Computed values

* C substituting for O, with H added, near the a-SiO₂/a-InGaZnO₄ interface, at a depth of 1.2 Å in amorphous SiO₂ from interface 1: HSE06 (remark: one site in one model; its depth differs with its charge) net spin magnetic moment in charge state +2 1 μB, max. Hirshfeld spin per atom (C, q = +2) 0.60 μB
* V_O–N complex near the a-ZrO₂/a-Al₂O₃ interface, at a depth of 0.1 Å in amorphous Al₂O₃ from interface 1: HSE06 (remark: one site in one model) net spin magnetic moment in charge state +1 0.00 μB, shortest bond length of the N atom, to O, charge state +1 1.484 Å, IAO atomic charge of N for the defect in charge state +1 -0.65 e
* Si DB (back bonds: 2 Si, 1 O) + H near the HfSiO₄/Si(001) interface, 0.7 Å inside the Si from interface 1, where its top (001) surface meets HfSiO₄: HSE06 (remark: one site in one model) net spin magnetic moment in charge state 0 0.00 μB
* N on Si's site near the interface of pseudomorphic Si0.75Ge0.25 on Si(001), site with 4 bonded Si neighbours, 2.4 Å into Si from interface 1: HSE06 (remark: one site in one model) net spin magnetic moment in charge state 0 1 μB, shortest bond length of the N atom, to Si, charge state 0 1.832 Å, IAO atomic charge of N for the defect in charge state 0 -0.96 e, max. Hirshfeld spin per atom (Si, q = 0) 0.48 μB
* an O vacancy near the interface of SiO2 on the polar faces of Al0.25Ga0.75N, 4.1 Å into the amorphous SiO2 from interface 2, the N face, (000-1), of Al0.25Ga0.75N against SiO2, at a site bonded to 2 Si: HSE06 (remark: one site in one model) net spin magnetic moment in charge state 0 0.00 μB, d(Si–Si), shortest across the vacancy in the 0 charge state 2.34 Å
* SiO₂ on strained Si₀.₇₅Ge₀.₂₅(001), lattice-matched in-plane to Si, Si dangling bond (backed by two Si and one Ge, a model of the Pb1 centre) with Sb in place of the Si near the interface, d_int = 1.0 Å (in Si₀.₇₅Ge₀.₂₅, from interface #1): HSE06 (remark: one site in one model) net spin magnetic moment in charge state 0 0.00 μB, shortest bond length of the Sb atom, to Si, charge state 0 2.546 Å, IAO atomic charge of Sb for the defect in charge state 0 0.02 e
* a regular O atom (as a self-trapping site) near the interface of amorphous HfO2 on amorphous SiO2, 4.6 Å into the amorphous HfO2 from interface 2, at a site bonded to 2 Hf: HSE06 (remark: one site in one model) net spin magnetic moment in charge state +1 1 μB, max. Hirshfeld spin per atom (O, q = +1) 0.78 μB
* a Ga vacancy with added H near the interface of amorphous HfO2 on amorphous InGaZnO4, 1.0 Å into the amorphous InGaZnO4 from interface 1: HSE06 (remark: one site in one model) net spin magnetic moment in charge state +3 1 μB, shortest bond length of the H atom, to O, charge state +3 0.962 Å, IAO atomic charge of H for the defect in charge state +3 0.38 e, max. Hirshfeld spin per atom (O, q = +3) 0.52 μB
* one N atom on free-standing graphene with a divacancy whose 4 rim atoms each carry one H, at the TS for diffusion through the layer: RPBE-D3(0) on r2SCAN+rVV10 geometries M_tot (spin) 1 μB
* model 3 of an N-containing O vacancy near the interface of SiO₂ on Si(001), at a depth of 0.4 Å in amorphous SiO₂ from interface 1: HSE06 (remark: one site in one model; the defect moves or rebonds away from this site; its rebonding leaves an atom further out short of a bond) net spin magnetic moment in charge state 0 1 μB, shortest bond length of the N atom, to Si, charge state 0 1.737 Å, IAO atomic charge of N for the defect in charge state 0 -1.10 e, max. Hirshfeld spin per atom (Si, q = 0) 0.49 μB
* N on O's site near the interface of amorphous HfO2 on amorphous InGaZn4O7, 0.8 Å into the amorphous InGaZn4O7 from interface 2, at a site bonded to 1 Hf + 1 In + 2 Zn: HSE06 (remark: one site in one model) net spin magnetic moment in charge state +5 0.00 μB, shortest bond length of the N atom, to O, charge state +5 1.230 Å, IAO atomic charge of N for the defect in charge state +5 0.28 e
* missing O atom near the interface of SiO₂ on a relaxed Si₀.₂₅Ge₀.₇₅(001) substrate, Si₀.₂₅Ge₀.₇₅ side of interface 2, depth 0.4 Å, 2 Si first neighbours: HSE06 (remark: one site in one model) net spin magnetic moment in charge state 0 0.00 μB, d(Si–Si), shortest across the vacancy in the 0 charge state 2.45 Å